Simulation summary

compound & space group & system & method & remark & result \\
\hline
amorphous 1:1:4 indium-gallium-zinc oxide & - & Zn atom (bonded to 4 O; 3.48 Å from the defect) at interstitial H (charge -1; as H on metal; nearest metals Zn at 1.8 Å, Ga at 1.8 Å, Zn at 2.2 Å, Zn at 2.5 Å and Zn at 2.7 Å) & LAK on r2SCAN geometries & such values missed their lab check; a learned potential made the glass; usually not the lowest form at this charge; the sign means little, as η is near 1 & C_Q(⁶⁷Zn) -13.1 MHz \\
cubic Y$_2$O$_3$ & - & zirconium incorporated on the yttrium sublattice complexed with germanium incorporated on the yttrium sublattice, ground-state structure at each charge state q & DFT-HSE06 & not checked against measurements & relaxation volume for q = -1, E$_F$ at the VBM 1.5 Å³; relaxation volume in charge state -1 with the Fermi level at the conduction band minimum -3.2 Å³ \\
amorphous In2O3 & - & In atom (bonded to 6 O; 2.93 Å from the defect) at interstitial H (charge +1; as a hydroxyl; nearest metals In at 2.6 Å, In at 2.7 Å, In at 2.7 Å, In at 2.9 Å and In at 2.9 Å) & DFT-r2SCAN & not checked against measurements; a learned potential made the glass; without the cell's charged background, about 0.2 eV higher per unit of positive charge; with the core hole its sign may differ & ΔE$_B$(In 1s, initial state) with respect to the pristine-film In average -0.13 eV; change in the atom's initial-state In 1s binding energy on introducing the defect 0.08 eV \\
luzonite Ga3AlAs4 & P-43m & interstitial Na, an ordered alloy, with the pure elements as reservoirs & rev-vdW-DF2 with HSE06 band edges & a lower state may be missing; not checked against measurements & defect formation energy with E$_F$ halfway between the VBM and CBM 0.84 eV; energetically most favorable charge state, Fermi level halfway between VBM and CBM 1 e \\